Computed values

cubic ZnS, P incorporated on the S sublattice, charge +3, atom: S with 1 P at 2.17 Å and 3 Zn at 2.31 to 2.53 Å, 2.2 Å from the defect by PBEsol ΔSCF on r²SCAN geometries (remark: such values missed their lab check, which had only other elements) → ΔEB(S 2p) relative to the perfect crystal 1.91 eV